Simulation summary

Calculations on Au-site Cd in AuGa4Ge3Sr2 (P-4m2) (1 out of 4) with DFT-r2SCAN yield a near-Fermi-level density of states (DOS, window half-width ≈ 0.4 eV) of 0.288 states/eV per atom.

With DFT-PBEsol, we obtain for a film, in (100) orientation, of CaIn2Pd4 (around 8 Å in thickness, indices relative to the ordered structure's axes, outermost In exchanged for Tl) a mean distance to the closest neighbouring atom of 2.746 Å, a separation of the outermost nuclei along the surface normal of 6.701 Å and a minimum distance d_min from a substitution site to any atom in the rest of the slab of 2.830 Å.